- orthorhombic GdCu$_2$ (No. 74): r2SCAN meta-GGA (remark: the magnetic order is undecided) abs(P(E$_F$)) 4 %